compound; space group; system; method; calculated electronic band gap [eV]; measured
scheelite-type HfSiO4; I41/a; +2.4% biaxial strain in the (110) plane; HSE12s; 6.77; unstrained HfSiO4 (amorphous): band gap 6.0 eV
Ti3Zn2Al; P4/mmm; -; LDA (VWN); 0.00; -